First-principles data

Ga2Se2Te [R-3m], constrained to the Sb2Se2Te lattice | rVV10 (remark: without LO-TO splitting) | highest optical phonon frequency at Γ 168 cm⁻¹
Hf6Nb2VIn3 [Cmmm] | GGA-PBEsol (remark: without LO-TO splitting) | highest optical phonon frequency at Γ 190 cm⁻¹
Sr4GeS5 [I4], at 2 GPa | r²SCAN (remark: without LO-TO splitting) | highest optical phonon frequency at Γ 272 cm⁻¹
In2CO [R-3m] | GGA-PBEsol (remark: without LO-TO splitting) | highest optical phonon frequency at Γ 526 cm⁻¹
CdZn3S2Se2 [Pm] | PET-MAD-S 1.6 (machine-learned potential) (remark: without LO-TO splitting) | highest optical phonon frequency at Γ 318 cm⁻¹
Rb2SeO2F4 [I4/m], on the lattice of Rb2TeO2F4 | r²SCAN (remark: without LO-TO splitting) | highest optical phonon frequency at Γ 851 cm⁻¹
MoPt3 [Pmmn], biaxial ε_∥ = +1.6%, (100) plane | MEAM (force field) (remark: without LO-TO splitting) | highest optical phonon frequency at Γ 233 cm⁻¹
VPdNi2Ge2 [P4mm] | PET-OMAD-S (machine-learned potential) (remark: without LO-TO splitting) | highest optical phonon frequency at Γ 296 cm⁻¹
Pd5Al7 [I4mm] | GGA-PBEsol (remark: without LO-TO splitting) | highest optical phonon frequency at Γ 369 cm⁻¹
Mg2BeO3 [Cc] | HSE (remark: without LO-TO splitting) | highest optical phonon frequency at Γ 708 cm⁻¹
TiMo6 [R-3m] | GGA-PBEsol (remark: without LO-TO splitting) | highest optical phonon frequency at Γ 284 cm⁻¹
InPS [P21/m] | PET-OMat-S (machine-learned potential) (remark: without LO-TO splitting) | highest optical phonon frequency at Γ 365 cm⁻¹
SnGe4C [I-4m2], pressure: 3 GPa | DFT-LDA (remark: without LO-TO splitting) | highest optical phonon frequency at Γ 523 cm⁻¹
Al2In3Ga3N8 [P3m1] | PET-MAD-S 1.6 (machine-learned potential) (remark: without LO-TO splitting) | highest optical phonon frequency at Γ 783 cm⁻¹
CaInVF6 [P312], -1.5% uniaxial strain along [0001] | r²SCAN (remark: without LO-TO splitting) | highest optical phonon frequency at Γ 501 cm⁻¹
SnGe3Se3Te [Pm], biaxial ε_∥ = -2.4%, (001) plane | rVV10 (remark: without LO-TO splitting) | highest optical phonon frequency at Γ 204 cm⁻¹
Cu2ZnTiS2Se2 [Fmm2] | GGA-PBEsol (remark: without LO-TO splitting) | highest optical phonon frequency at Γ 401 cm⁻¹
CsCaP [P4/nmm] | r²SCAN (remark: without LO-TO splitting) | highest optical phonon frequency at Γ 244 cm⁻¹
NiCuAl2 [I-4m2] | MACE-MPA-0 (machine-learned potential) (remark: without LO-TO splitting) | highest optical phonon frequency at Γ 372 cm⁻¹
Ta2O5 (tantalum(V) oxide) [Cmmm], +3% shear deformation between [001] and [100] | GGA-PBEsol (remark: without LO-TO splitting) | highest optical phonon frequency at Γ 855 cm⁻¹
MgSc2SnO6 [R3] | r²SCAN (remark: without LO-TO splitting) | highest optical phonon frequency at Γ 650 cm⁻¹
IrPt3Si8 [Pm-3m] | GGA-PBEsol (remark: without LO-TO splitting) | highest optical phonon frequency at Γ 424 cm⁻¹
CaZnGe [P4/nmm] | GGA-PBEsol (remark: without LO-TO splitting) | highest optical phonon frequency at Γ 209 cm⁻¹
Sc2CF2 MXene, constrained to the In2CF2 lattice | rVV10 (remark: without LO-TO splitting) | highest optical phonon frequency at Γ 496 cm⁻¹